Calculated properties

Q: What does HSE06 fit to orders give for orthorhombic MoFeF6 in Imma (transition: either)?
A: The MFA critical temperature from a fit to magnetic orderings calculated with HSE06 is 194 K and the paramagnetic Curie temperature θp by energy-mapping analysis with HSE06 is -363 K.